First-principles data

Ca₃YTe₄ (space group Cmmm, #65)
functional: DFT-LDA
calculated band gap: 0.00 eV

B2 MnPd, +1.2% (001) biaxial strain
functional: DFT (PBEsol)
remark: not the ground state
density: 9.311 g/cm³
mean distance to the nearest neighbour: 2.655 Å
shortest distance from Mn to its first shell of neighbours: 2.655 Å
longest distance from Mn to its first shell of neighbours: 2.655 Å
strain normal to the (001) plane: -2.799 %